Simulation summary

CdAg₄Ge₂S₇ [Cc, monoclinic] was studied in r²SCAN + spin-orbit coupling (remark: The undoped crystal's own electrons and holes change the coefficient by 10 μV/K or more up to 10¹⁸ per cm³ at 900 K, and the second set's often at heavier doping and lower temperature too. Those values hang on the gap, and on giving electrons and holes the same relaxation time. r2SCAN usually makes a gap too narrow. HSE06 gives these bands a gap of 1.85 eV), where its undoped Seebeck coefficient with scattering by density of states (600 K) equals -917 μV/K.